RPBE ΔSCF on r²SCAN+rVV10 geometries gives an Al atom (in C4H10AlO; bonded to O and C, and to 3 Cu of the surface) of the adsorbed product of the step AlMe2(OiPr) → AlMe(OiPr)* + Me* on clean Cu(111) (coverage 1.14 per nm²) (remark: its lab check passed, but had no case like this; its calibration, in a metal, may not carry over; the product may have lower forms) an E_B(Al 2p3/2) (E_F = 0, calibrated to one experimental line) of 72.89 eV.
r²SCAN on HSE06 geometries gives Cd on Ga's site next to O on P's site in zinc-blende GaP in F-43m (charge -1, spin 1/2, about C3v symmetry, nucleus: P with 4 Ga at 2.36 to 2.40 Å, 2.4 Å from the atom with the most spin, mean of 6 alike) (remark: this charge is never the stable one; probably depends on the cell's size) a spin-up minus spin-down electron count in the atom's Voronoi cell of 0.025 electrons.
RPBE//rev-vdW-DF2 predicts that NH/Rh(100) (1.16 nm² cell) (remark: the surface itself rearranges) has a mean formation energy per adsorbate at 12.0 per nm², against NH3(g) and H2(g) of 0.84 eV and a mean formation energy per adsorbate at 13.8 per nm², against NH3(g) and H2(g) of 0.93 eV.
PBEsol ΔSCF on r²SCAN+rVV10 geometries predicts that a C atom (bonded to 2 H, O and C; one of 3 alike) of intact adsorbed (3-aminopropyl)triethoxysilane on Ru(0001) surface with a 1/4 ML p(2×2) oxygen adlayer in hcp hollow sites (coverage 0.57 per nm²) (remark: not checked against measurements; the hole is probably overscreened in this small cell) has a core-level C 1s binding-energy shift (relative to C bonded to 2 H, O and C in gaseous APTES, after adding the adsorbate-free surface's work function) of 0.57 eV.
r²SCAN+rVV10//rev-vdW-DF2 predicts that the reaction Hf(HN(CH3)2)(N(CH3)2)(NH2)* → Hf(N(CH3)2)(NH2)* + HN(CH3)2* on Hf/N-terminated HfN(100) (remark: the same calculation in rev-vdW-DF2 missed its lab check; the barrier may be too low, as DFT didn't follow the whole path) has an energy barrier for the surface reaction from the adsorbed initial state of 0.70 eV.
HISS + one-dimensional multiphonon theory with HSE06 coupling gives V_Ti in anatase titanium(IV) oxide (net spin 1 μB at charge -3 and 0 μB at charge -4) (remark: one charge is never the lowest (negative U); the host also self-traps holes; from an extrapolated curve; near or past the s-wave limit, so it only shows fast capture; such values missed their lab check badly, and real capture can be far faster) a hole capture cross section by direct multiphonon emission at room temperature for the defect in charge state -4 of 2.1e-13 cm².
binary-encounter-Bethe (BEB) theory on G0W0 levels//ωB97X-D3(BJ) predicts that gaseous MoCl(NH2) (name: amidochloromolybdenum) (remark: not checked against measurements) has a total electron impact ionisation cross-section at 10 eV of 0.402 Å², a total electron impact ionisation cross-section at 12 eV of 1.30 Å², a total electron impact ionisation cross-section at 15 eV of 3.34 Å², a total electron impact ionisation cross-section at 20 eV of 6.25 Å², a total electron impact ionisation cross-section at 30 eV of 9.78 Å² and a total electron impact ionisation cross-section at 50 eV of 12.3 Å².
DFT-r2SCAN predicts that an O atom (bonded to 3 Ga; 3.43 Å from the defect) at an O vacancy holding one H (charge +1; as H on metal; the missing O was bonded to 2 Ga and 1 Zn; nearest metals Ga at 1.7 Å, Ga at 2.2 Å, Zn at 2.7 Å, Ga at 2.9 Å and Ga at 3.5 Å) in amorphous In-Ga-Zn oxide (In:Ga:Zn = 1:4:1) (remark: such values missed their lab check; a learned potential made the glass) has a NQCC C_Q for ¹⁷O of 5.04 MHz and an asymmetry parameter η of the electric field gradient tensor of 0.48.